Compound; Symmetry; System; Functional; E_vac − E_F [eV]
HfNi3; P63/mmc; (0001) surface, 8.6 Å film; r2SCAN meta-GGA; 4.82